Simulation summary

r2SCAN meta-GGA predicts that Ba3Ga6O11(O2) in C2 has a calculated band gap of 3.51 eV. r2SCAN+U gives orthorhombic Bi2Mg5NiO9 in Aem2 a volume of 11.6 Å³ per atom. HSE06 hybrid DFT gives KB4CN3 in P-6m2 a calculated band gap of 2.01 eV. r2SCAN meta-GGA predicts that Sc2Hf3ZrC3N3 in P3m1 has a net magnetic moment of 0.00 μB per atom. r2SCAN meta-GGA gives rhombohedral Gd4HfN5 in R-3m a density of 10.09 g/cm³, an energy above competing phases of 20 meV/atom, a cohesive energy of 6.46 eV/atom and a states at Fermi level of 0.14 per eV per atom. r2SCAN meta-GGA gives V_O[0] in cubic PbBe4TiO7 in F-43m (under oxygen-rich conditions) a formation energy of 6.63 eV. r2SCAN meta-GGA predicts that Ba3GeO5 in I4/mcm has a volume of 17.3 Å³ per atom. G0W0 from r2SCAN predicts that RaHfN2 in P4/nmm has a calculated band gap by G0W0 of 2.20 eV. r2SCAN meta-GGA gives orthorhombic Ra2Pa2O7 in Imma a net magnetic moment of 0.00 μB per atom. r2SCAN+rVV10 gives tetragonal CsSc2Sb2 in I4/mmm (remark: the magnetic order is undecided) a net magnetic moment of 0.00 μB per atom. r2SCAN meta-GGA gives tetragonal K2Zn2PdO4 in P4_2/m a formation energy of -1.30 eV per atom. r2SCAN meta-GGA predicts that rhombohedral Li3SrMnN3 in R-3 has a net magnetic moment of 0.00 μB per atom.